First-principles data

With HSE12, we obtain for MoPt2-type WPt₂ (+3% (001) biaxial strain, out-of-plane dimension fixed) a lowest ω_opt(Γ) (< 0 if imaginary) of 93.83 1/cm. Calculations on SrPbLaTaO₆ [No. 8] with GGA-PBEsol yield a lowest ω_opt(Γ) (< 0 if imaginary) of -38.72 1/cm, a ⟨ε_∞⟩ of 5.341 and a polarization-averaged long-wavelength refractive index of 2.311. Calculations on MgBi₄O₈ [No. 2] (-2% isotropic strain within the (001) plane) with r²SCAN yield a lowest ω_opt(Γ) (< 0 if imaginary) of 41.41 1/cm. With GGA-PBEsol, we obtain for MoPt₃ [No. 221] a lowest ω_opt(Γ) (< 0 if imaginary) of 112.1 1/cm. With GGA-PBEsol, we obtain for CuAl₃P₂Se₂ [No. 115] (-1% isotropic strain within the (001) plane) a lowest ω_opt(Γ) (< 0 if imaginary) of 59.15 1/cm. With PET-OMat-S (machine-learned potential), we obtain for Ga₃PSb₂ [No. 156] ([0001]–[112̄0] shear strain: +4.5%) a lowest ω_opt(Γ) (< 0 if imaginary) of 38.81 1/cm. With r²SCAN, we obtain for SnCSi [Imm2] (+2.4% biaxial strain in the (001) plane) a lowest ω_opt(Γ) (< 0 if imaginary) of 94.32 1/cm. Calculations on MgSnS₂ [No. 186] with r²SCAN+rVV10 yield a lowest ω_opt(Γ) (< 0 if imaginary) of 26.55 1/cm. With GGA-PBEsol, we obtain for Rb₂ZnF₄ [No. 139] (with the lattice vectors of Rb₂CdF₄) (remark: doubtful: two programs disagree under PBEsol) a lowest ω_opt(Γ) (< 0 if imaginary) of 32.70 1/cm. With PET-OMat-S (machine-learned potential), we obtain for Ag₂Ga₂S₃Te [No. 5] a lowest ω_opt(Γ) (< 0 if imaginary) of 16.23 1/cm. Calculations on BeHg₂ZnTe₄ [No. 160] (+2.4% (101̄0) biaxial strain, out-of-plane dimension fixed) with GGA-PBEsol yield a lowest ω_opt(Γ) (< 0 if imaginary) of 21.54 1/cm. Calculations on Ta₂W₄Ti [No. 166] with GGA-PBEsol yield a lowest ω_opt(Γ) (< 0 if imaginary) of 122.9 1/cm. With HSE, we obtain for La2NiAs2 [I4/mmm] a lowest ω_opt(Γ) (< 0 if imaginary) of 51.03 1/cm. With GGA-PBEsol, we obtain for PdSe₂F [No. 20] (ε = +3% along [100], all other strain components zero) a lowest ω_opt(Γ) (< 0 if imaginary) of 59.61 1/cm. With HISS, we obtain for SrMgAl₄ [No. 191] (-1% [112̄0] uniaxial strain) a lowest ω_opt(Γ) (< 0 if imaginary) of 93.38 1/cm. Calculations on Cu₃Sc₃SiSe₈ [No. 81] (-2.4% isotropic strain within the (001) plane) with HSE yield a lowest ω_opt(Γ) (< 0 if imaginary) of 37.05 1/cm. Calculations on IrCu₄Al₃ [No. 156] with MACE-MPA-0 (machine-learned potential) yield a lowest ω_opt(Γ) (< 0 if imaginary) of 39.91 1/cm. Calculations on MoN [No. 194] (+1.2% isotropic strain within the (112̄0) plane) with GGA-PBEsol yield a lowest ω_opt(Γ) (< 0 if imaginary) of 106.8 1/cm. With GGA-PBEsol, we obtain for InAl₅N₆ [No. 157] a lowest ω_opt(Γ) (< 0 if imaginary) of 168.2 1/cm, an average lattice thermal conductivity at 300 K of 76.96 W/(m K), a c-axis κ_lat at 300 K of 81.94 W/(m K) and an isotropic average of the lattice thermal conductivity tensor at 300 K in the absence of isotopic disorder of 77.18 W/(m K). With MACE-MPA-0 (machine-learned potential), we obtain for Hf₅Ru₃ [No. 123] a lowest ω_opt(Γ) (< 0 if imaginary) of 43.16 1/cm. With r²SCAN, we obtain for FeNi₅ [No. 187] a lowest ω_opt(Γ) (< 0 if imaginary) of 68.59 1/cm. Calculations on Ca₂V₂O₇ [No. 2] (+2% isotropic strain within the (001) plane) with GGA-PBEsol yield a lowest ω_opt(Γ) (< 0 if imaginary) of 62.88 1/cm, a ⟨ε_∞⟩ of 4.027 and a polarization-averaged long-wavelength refractive index of 2.007. Calculations on NiInSn [No. 46] (with the lattice vectors of AgInSn) with r²SCAN yield a lowest ω_opt(Γ) (< 0 if imaginary) of 28.31 1/cm. Calculations on Hg3ZnTe4 [Amm2] (at 1 GPa) with Stillinger-Weber (force field) yield a lowest ω_opt(Γ) (< 0 if imaginary) of 39.02 1/cm.